Simulation summary

crystal & system & theory & remark & min. O-Zr bond distance [Å] & longest O-Zr bond distance [Å] & surface–adsorbate O–Hf bond length [Å] \\
\hline
ZrO$_{2}$($\bar{1}$11) (monoclinic, hydroxylated, bridging OH at 4.5 nm⁻²) & surface O atom (bonded to 2 Zr, and to Hf of the adsorbate; 0.3 Å below the adsorbate-free surface's top heavy atom) beside the adsorbed product of the step O-H* + O-Hf(C5H5)(NMe2)2* → (O)2Hf(C5H5)(NMe2)* + HNMe2 (earlier: HfCp(NMe2)3 binds at O-H and loses NMe2 as HNMe2), areal coverage of 0.75 per square nanometer & r2SCAN+rVV10 & the product may have lower forms & 2.11 & 2.30 & 1.96 \\